First-principles data

Zr13Zn2 [P-1], (110) surface plane
functional: r2SCAN
surface formation energy: 1.72 J/m2

HgIn4Se3 [Pmn2_1], (001) surface plane
functional: r²SCAN+rVV10
surface formation energy: 0.36 J/m2

Be8Cd8Sn16BiP31 [P1], (101) surface plane
functional: r2SCAN
surface formation energy: 0.79 J/m2

CuHg2GaSe4 [I-42m], (101) surface plane
functional: r2SCAN
surface formation energy: 0.27 J/m2

LiPdBi [I4mm], (102) surface plane
functional: r2SCAN
surface formation energy: 0.56 J/m2

Pb2Sn2P3 [R-3m], (0001) surface
functional: r²SCAN+rVV10
surface formation energy: 0.30 J/m2

Lu2UO6 [Immm], (110) surface plane
functional: r2SCAN
surface formation energy: 0.83 J/m2

Ac3InSe6 [Cmc2_1], (131) surface plane
functional: r²SCAN+rVV10
surface formation energy: 0.65 J/m2

Li2TlBr5 [Cm], (100) surface plane
functional: r²SCAN+rVV10
surface formation energy: 0.13 J/m2

As2Se2S [C2/m], (201) surface
functional: r²SCAN+rVV10
surface formation energy: 0.20 J/m2

β-Al2Te3 [P2_1/c], (001) surface plane
functional: r²SCAN+rVV10
surface formation energy: 0.12 J/m2

BiP5 [Cmc2_1], (010) surface plane
functional: r²SCAN+rVV10
surface formation energy: 0.19 J/m2

La5Pb2Sb [Pbam], (201) surface plane
functional: r²SCAN+rVV10
surface formation energy: 0.87 J/m2

CdSbAs [P3m1], (12-31) surface plane
functional: r²SCAN+rVV10
remark: perhaps lowered by a distortion
surface formation energy: 0.50 J/m2

BaCuSn2 [Cmcm], (110) surface
functional: r2SCAN
surface formation energy: 0.60 J/m2

ThCr2Si2-type SrPd2Sb2 [I4/mmm], (103) surface plane
functional: r²SCAN+rVV10
surface formation energy: 0.71 J/m2

HoMn6Ge6 [P6/mmm], (20-21) surface plane
functional: r2SCAN
surface formation energy: 1.44 J/m2

Ta11MoSi24 [C2], (22-1) surface plane
functional: r2SCAN
surface formation energy: 2.28 J/m2

CaYMg6 [Amm2], (001) surface
functional: r2SCAN
surface formation energy: 0.79 J/m2

double perovskite Ba2MgWO6 [Fm-3m], (110) surface
functional: PBEsol
surface formation energy: 1.09 J/m2

MgFe3Cr8O16 [P-4m2], (103) surface plane
functional: r2SCAN
remark: may be polar
surface formation energy: 1.67 J/m2

Sc3MgPt2 [Fd-3m], (100) surface plane
functional: r2SCAN
surface formation energy: 1.52 J/m2

NbMn2Ni9 [P4/mmm], (113) surface
functional: r2SCAN
surface formation energy: 2.24 J/m2

Ca23GaSn4O32 [Cm], (001) surface
functional: r2SCAN
remark: may be polar
surface formation energy: 0.79 J/m2